Computed values

Th3Si2 (P4/mbm) was studied in PBEsol with the coupling to phonons, where its γ equals 13.94 mJ/(mol K²).
tetragonal CsRhAuAs (P4/nmm, #129) was studied in PBEsol with the coupling to phonons, where its γ equals 3.04 mJ/(mol K²).
Within PBEsol with the coupling to phonons, trigonal Sr2Ca (P-3m1, #164) is found to have a γ of 18.04 mJ/(mol K²).